Calculated properties

With BEEF-vdW, we obtain for a Se-for-I substitution (Se_I) in CaI2 [R-3m, rhombohedral] (1 in 24) a net spin magnetisation per cell of 1.002 μB.

Calculations on Al3As3GaP [Amm2, orthorhombic] with LDA yield a calculated largest energy gap near the Fermi level of 1.061 eV and a calculated energy of the lowest unoccupied state relative to the highest occupied state of 1.061 eV.

With SCAN+rVV10, we obtain for GaGeMn2(110) [I4mm, tetragonal] (7.7 Å film) a workfunction of 4.54 eV.

Calculations on BCaNPd(100) [P4/nmm, tetragonal] (5.6 Å film) with PBEsol yield a surface energy of 1.45 J/m2.

With PET-OMat-S (machine-learned potential), we obtain for Co3VZr2 [R-3m, rhombohedral] an atomic volume of 14.3 A^3/atom.

With r2SCAN+SOC, we obtain for the (110) surface of Nb4N5 [I4/m] (19.3 Å film) a density of states within about 0.2 eV of the Fermi energy of 0.195 states/eV per atom.

With HSE06+D3(BJ), we obtain for a Te-for-Se substitution (Te_Se) (site 1 of 3) in GeSSe3Sn [P-1, triclinic] (1 in 12) a calculated energy of the lowest unoccupied state relative to the highest occupied state of 0.000 eV.

With rVV10+SOC, we obtain for Li6O6U(10-11) [R-3m, rhombohedral] (10.3 Å film) an ionisation energy of 4.56 eV.

With PBEsol+D3(BJ), we obtain for In4O9PZn4 [R3m, rhombohedral] (middle pair) a net spin magnetisation per cell of 1.946 μB and a highest spin moment of any atom of 0.593 μB.

Calculations on Mo2NiRu [I4/mmm, tetragonal] with HSE06 (remark: doubtful: it includes the strain energy of another functional's geometry) yield a ΔHf of 0.05 eV atom⁻¹.

With PBEsol, we obtain for a vanadium-for-Nb substitution (4-fold site) in Nb5Si3 [Fmmm, orthorhombic] (1 in 20) a density of states within about 0.4 eV of the Fermi energy of 0.444 states/eV per atom.

Calculations on the (010) surface of cotunnite HfO2 [Pnma] (9.9 Å film) with PBEsol yield an ionisation energy of 7.27 eV.